A 2D slab of Fe2AsCl (uniaxial strain ε_xx = +1.6%, x ∥ shortest lattice vector) was studied in DFT-PBEsol (remark: doubtful), where its WF equals 5.25 eV.
A 2D slab of VSnSe3S (biaxial strain ε_∥ = -0.8%) was studied in RPBE (remark: doubtful), where its WF equals 5.27 eV.
A 2D slab of TiSnSe4 was studied in DFT-PBEsol, where its WF equals 5.77 eV.
A 2D slab of GeSSe (biaxial strain ε_∥ = -1.6%) was studied in DFT-PBE (remark: doubtful), where its WF equals 5.57 eV.
Within DFT-PBE, a 2D slab of GeIn2Te4 is found to have a WF of 5.18 eV.
A sheet of GeIn2STe3 was studied in RPBE, where its WF equals 4.80 eV.
Within DFT (LDA), a sheet of CoNiBr4 (+2.25% biaxial strain in its plane) is found to have a WF of 5.85 eV.
A sheet of TiSTe (+3% uniaxial strain along a shortest lattice vector) was studied in DFT-PBE (remark: doubtful), where its WF equals 4.99 eV.
Within DFT (r2SCAN), a 2D slab of SnMoSe4 is found to have a WF of 5.54 eV.
Within rev-vdW-DF2, a 2D slab of TaMoSe4 (uniaxial ΔL/L_0 = +3% along the in-plane direction orthogonal to a shortest lattice vector) is found to have a WF of 5.66 eV.
Within WC, a 2D slab of TaMoS2Se2 is found to have a WF of 5.04 eV.
Within DFT-PBEsol, a 2D slab of TaSnS4 (uniaxial ΔL/L_0 = -1.5% along the in-plane direction orthogonal to a shortest lattice vector) is found to have a WF of 5.45 eV.
A 2D slab of VNbS4 was studied in DFT-PBE, where its WF equals 6.17 eV.
Within DFT-PBEsol, a 2D slab of chromium antimony trisulfide (biaxial strain ε_∥ = -2.4%) (remark: doubtful) is found to have a WF of 5.10 eV.
A 2D slab of Nb2NiS5 was studied in DFT-PBE, where its WF equals 5.63 eV.
A 2D slab of GeBiSbS4 (biaxial strain ε_∥ = +3.2%) was studied in PW91 (remark: doubtful), where its WF equals 6.03 eV.
A 2D slab of Fe2PbGeI2 was studied in DFT-PBE, where its WF equals 4.21 eV.
A 2D slab of Pt3Ge5S3Se5 was studied in DFT-PBEsol, where its WF equals 4.26 eV.
Within DFT (LDA), a 2D slab of HfVS4 (uniaxial ΔL/L_0 = -1.6% along the in-plane direction orthogonal to a shortest lattice vector) is found to have a WF of 5.91 eV.
Within DFT-PBE, a 2D slab of LuNbSe4 (ΔL/L_0 = +1.5% along the in-plane direction orthogonal to a shortest lattice vector, other dimensions clamped) is found to have a WF of 5.72 eV.
Within DFT (LDA), a sheet of NbMoS4 is found to have a WF of 6.24 eV.
A 2D slab of lanthanum diiodide (biaxial strain ε_∥ = +1.6%) was studied in DFT (r2SCAN), where its WF equals 3.82 eV.
A 2D slab of tantalum disulfide (biaxial strain ε_∥ = +1%) was studied in MS2, where its WF equals 5.16 eV.
A 2D slab of WTiTe4 was studied in DFT-PBE (remark: doubtful), where its WF equals 4.91 eV.
Within DFT-PBEsol, a sheet of SnGeSb4Se8 (remark: doubtful) is found to have a WF of 5.61 eV.
Within DFT-PBE, a 2D slab of NbWS4 is found to have a WF of 5.89 eV.
Within DFT-PBEsol, a 2D slab of Hf2ZrTaSe8 (uniaxial ΔL/L_0 = -1% along the in-plane direction orthogonal to a shortest lattice vector) is found to have a WF of 5.06 eV.
Within DFT-PBEsol, a sheet of MoS2 (-0.5% biaxial strain in its plane) is found to have a WF of 5.71 eV.
A sheet of NiSnO2Cl2 (+0.75% uniaxial strain along a shortest lattice vector) was studied in DFT (LDA) (remark: doubtful), where its WF equals 4.72 eV.
A 2D slab of ZrSnSe4 (biaxial strain ε_∥ = -0.8%) was studied in PBE+SOC, where its WF equals 5.71 eV.
Within DFT (r2SCAN), a 2D slab of carbon (uniaxial ΔL/L_0 = +1% along the in-plane direction orthogonal to a shortest lattice vector) (remark: doubtful) is found to have a WF of 4.30 eV.
Within DFT-PBEsol, a 2D slab of CdC12 is found to have a WF of 4.32 eV.